1. Ga-Zn-O in the amorphous phase (Ga:Zn at. ratio 1:2), O atom (bonded to 1 Ga and 3 Zn; 2.97 Å from the defect) at an O vacancy (charge +2; the missing O was bonded to 1 Ga and 2 Zn; nearest metals Zn at 1.8 Å, Ga at 1.9 Å, Zn at 2.2 Å, Ga at 3.1 Å and Zn at 3.4 Å): HSE06 on r2SCAN geometries (remark: such values missed their lab check; a learned potential made the glass; includes a lasting rearrangement of the glass) NQCC C_Q for ¹⁷O 2.69 MHz